1. YRuSi2 (P21/m): PBEsol shear modulus 63 GPa, Young's modulus 164 GPa